* Y₄CP in C2/c, #15: r2SCAN+rVV10 nearest neighbours (Y–C) 2.46 Å, nearest neighbours (Y–P) 2.71 Å
* Pd₃Fe in P6₃/mmc, #194: r²SCAN nearest neighbours (Fe–Pd) 2.70 Å
* ethylene glycol (C₂H₆O₂): r2SCAN+rVV10 nearest neighbours (H–O) 0.99 Å, nearest neighbours (C–H) 1.09 Å
* Cu₄Ni₃Ca₂ in Fmmm, #69: r²SCAN nearest neighbours (Ni–Ni) 2.41 Å, nearest neighbours (Cu–Cu) 2.44 Å, nearest neighbours (Ca–Cu) 2.84 Å
* zinc diselenite in C2/c, #15: r²SCAN nearest neighbours (Se–O) 1.66 Å, nearest neighbours (Zn–O) 2.08 Å
* Np₂CeBa₃O₉ in P3̄m1, #164: r2SCAN+U nearest neighbours (Np–O) 2.22 Å, nearest neighbours (Ce–O) 2.23 Å, nearest neighbours (Ba–O) 3.12 Å
* MgV2Pd9 in P4/mmm: r²SCAN nearest neighbours (V–Pd) 2.67 Å, nearest neighbours (Pd–Pd) 2.73 Å, nearest neighbours (Mg–Pd) 2.74 Å
* Ni₉Cr₂As in P1̄, #2: r²SCAN nearest neighbours (Cr–Ni) 2.45 Å, nearest neighbours (Ni–Ni) 2.45 Å, nearest neighbours (Ni–As) 2.47 Å
* Eu₂NaO₃ in Immm, #71: r²SCAN nearest neighbours (Eu–O) 2.41 Å, nearest neighbours (Na–O) 2.41 Å
* PbMo3O6(PO4)2 in P21/m: r2SCAN+U nearest neighbours (P–O) 1.52 Å, nearest neighbours (Mo–O) 1.68 Å, nearest neighbours (Pb–O) 2.49 Å
* Cu₂DyGdO₂Se₂ in P4mm, #99: r²SCAN nearest neighbours (Dy–O) 2.23 Å, nearest neighbours (Gd–O) 2.27 Å, nearest neighbours (Cu–Se) 2.50 Å
* La₄SiSbN in Cmcm, #63: r2SCAN+rVV10 nearest neighbours (La–N) 2.39 Å, nearest neighbours (La–Si) 3.12 Å, nearest neighbours (La–Sb) 3.32 Å